DFT results

monoclinic Bi1 Sb1 Se1 Te2 (P2/m), 2D form, 1-layer; r²SCAN+D3(BJ); computed energy band gap: 0.9 eV
α-Ga2O3 (R-3c); PBE (remark: doubtful: it includes the strain energy of another functional's geometry); formation enthalpy: -1.8 eV/atom; vs observed: Ga2O3 (C2/m): formation enthalpy -1079 kJ/mol, or -2.237 eV/atom
tetragonal As1 Ba1 Fe2 P1 (I4mm); PBEsol; V/N: 18 Å^3/atom
trigonal Ge1 Si1 Sn1 (P-3m1), Si-site B, 1 of 8 replaced; PBE; density of electronic states g(E) within roughly 0.4 eV on either side of the Fermi level: 0.118 states/eV per atom
zinc-blende indium antimonide (F-43m), In-site Fe, 1 of 16 replaced; MACE-MPA-0 (machine-learned potential); ΔE_sub: 1.7 eV
Zn2SnSiO6 (R3); PBEsol; low-frequency dielectric constant: 15
monoclinic Ca4 Ge1 N4 (P2_1/c), Ge-site Al, 1 of 4 replaced; MACE-MPA-0 (machine-learned potential); ΔE_sub: -1.2 eV
tetragonal Ge1 Mo1 Si3 W1 (P4mm), neutral W-on-Mo antisite, 24-atom supercell; PBEsol; density of electronic states g(E) within roughly 0.4 eV on either side of the Fermi level: 0.157 states/eV per atom
monoclinic Al1 Ga1 Se3 (Cm), (010) slab, 7.6 Å thin film; vdW-DF (remark: doubtful: it includes the strain energy of another functional's geometry); specific surface energy: 0.3 J m⁻²
3C-silicon carbide, C-site N, 1 of 16 replaced; RPBE (remark: doubtful: it includes the strain energy of another functional's geometry); ΔE_sub: -0.3 eV
silicon nitride, (0001) slab, thickness ~7 Å, P replacing the outermost N atoms; PBEsol; E_vac − E_CBM: 4.4 eV
SnSi2CGe2 (P3m1); LDA (remark: doubtful); c44: 53.73 GPa; Poisson's ratio (Voigt–Reuss–Hill average): 0.262; Vickers hardness (empirical model): 8.344 GPa; longitudinal sound speed in the polycrystalline material: 5.935 km/s; vt (polycrystal): 3.369 km/s; elastic-constant Debye temperature TD: 418.8 K